Calculated properties

Task: estimate the time-dependent LDA result for Re2RuB6 (Cmcm).
Answer: main peak of electron energy loss by TDDFT 27.9 eV

Task: estimate the time-dependent r2SCAN result for tetragonal LiMgAsS4 (I-4).
Answer: main peak of electron energy loss by TDDFT 18.1 eV

Task: estimate the time-dependent r2SCAN result for orthorhombic ordered W0.75Mo0.25Os (Pmm2).
Answer: main peak of electron energy loss by TDDFT 27.7 eV

Q: What does time-dependent r2SCAN give for monoclinic VP2 (vanadium diphosphide) (C2/m)?
A: The main peak of electron energy loss by TDDFT is 22.0 eV.